Computed values

Calculations on an individual Al adatom on Cu(100) at +1.5% (tensile) in-plane biaxial strain with transition-state theory on RPBE with r2SCAN+rVV10's prefactor (remark: not checked against measurements; the prefactor is assumed, and may be tenfold off) yield a site-exchange rate per path with a top-layer atom, 25 °C of 170000 s⁻¹, a site-exchange rate per path with a top-layer atom, 100 °C of 5.6e+06 s⁻¹, a site-exchange rate per path with a top-layer atom, 250 °C of 3e+08 s⁻¹ and a site-exchange rate per path with a top-layer atom, 400 °C of 2.8e+09 s⁻¹. With transition-state theory on r2SCAN+rVV10 with RPBE's prefactor, we obtain for one adsorbed Ir atom on an Ni(100) substrate (remark: this method missed its lab check on barriers; the prefactor is assumed, and may be tenfold off) a site-exchange rate per path with a top-layer atom, 25 °C of 3.9e-06 s⁻¹, a site-exchange rate per path with a top-layer atom, 100 °C of 0.015 s⁻¹, a site-exchange rate per path with a top-layer atom, 250 °C of 180 s⁻¹ and a site-exchange rate per path with a top-layer atom, 400 °C of 32000 s⁻¹. Calculations on one adsorbed Rh atom on an Pd(100) substrate with transition-state theory on PBEsol (remark: the same calculation in r2SCAN+rVV10 missed its lab check on barriers; the prefactor is assumed, and may be tenfold off) yield a site-exchange rate per path with a top-layer atom, 25 °C of 60 s⁻¹, a site-exchange rate per path with a top-layer atom, 100 °C of 8600 s⁻¹, a site-exchange rate per path with a top-layer atom, 250 °C of 2.5e+06 s⁻¹ and a site-exchange rate per path with a top-layer atom, 400 °C of 5.7e+07 s⁻¹. Calculations on a single W adatom on Al(111) with 0.25 ML Ta substituted into the top layer with transition-state theory on PBEsol with r2SCAN+rVV10's prefactor (remark: not checked against measurements; the adatom is metastable, as it's lower once it enters or rearranges the surface; the added element's arrangement is assumed; the prefactor is assumed, and may be tenfold off) yield a site-exchange rate per path with a top-layer atom, 25 °C of 2.1e-07 s⁻¹, a site-exchange rate per path with a top-layer atom, 100 °C of 0.0015 s⁻¹, a site-exchange rate per path with a top-layer atom, 250 °C of 36 s⁻¹ and a site-exchange rate per path with a top-layer atom, 400 °C of 9700 s⁻¹.